Formula & Symmetry & Case & Functional & Remark & Result \\
\hline
Fe$_8$Co$_2$InSn & I4/mmm & - & DFT-LDA & - & density of states within about 0.4 eV of the Fermi energy 1.123 states/eV per atom; DOS spin polarization near E$_F$ -34.98 %; max. atomic spin moment m$_s$ 2.550 μ_B \\
Ga$_2$B$_2$N$_2$SbAs & Cm & - & BLYP & - & density of states within about 0.4 eV of the Fermi energy 0.081 states/eV per atom \\
Ta$_3$Ga$_2$B$_2$ & Immm & - & DFT (PBEsol) & - & density of states within about 0.4 eV of the Fermi energy 0.348 states/eV per atom; modulus of rigidity (Hill average) 123.6 GPa; VRH-averaged elastic modulus E 313.8 GPa; maximum zone-centre vibrational frequency of the computational cell 851.4 cm^-1; ν$_{VRH}$ 0.269; v$_L$ (polycrystal) 5.512 km/s \\
ZnAs$_2$ & P$\bar{3}$m1 & - & hybrid DFT (HSE06) & doubtful & density of states within about 0.4 eV of the Fermi energy 0.335 states/eV per atom \\
ZrCu$_2$Ge$_2$ & Fmmm & - & r²SCAN+SOC & - & density of states within about 0.4 eV of the Fermi energy 0.306 states/eV per atom \\
B2 CoAl & Pm-3m & - & PBEsol+SOC & - & density of states within about 0.4 eV of the Fermi energy 0.488 states/eV per atom \\
Pd$_3$CuAu$_2$In$_6$ & R$\bar{3}$ & - & DFT (r2SCAN) & - & density of states within about 0.4 eV of the Fermi energy 0.400 states/eV per atom \\
BaCaAgAuBi$_2$ & C2/m & - & hybrid DFT (HSE06) & - & density of states within about 0.4 eV of the Fermi energy 0.051 states/eV per atom \\
Ag$_3$Cd$_2$BiO$_6$ & C2/m & (010) in-plane biaxial strain of -1% & AM05 & - & density of states within about 0.4 eV of the Fermi energy 0.234 states/eV per atom \\
La$_6$As$_2$Se$_3$S & C2 & - & DFT (r2SCAN) & - & density of states within about 0.4 eV of the Fermi energy 0.479 states/eV per atom \\
orthorhombic NbWTe4 & Amm2 & - & N12 & - & density of states within about 0.4 eV of the Fermi energy 0.506 states/eV per atom \\
La$_4$SnSe$_3$ & I4/mmm & - & r²SCAN+D3(BJ) & - & density of states within about 0.4 eV of the Fermi energy 0.445 states/eV per atom \\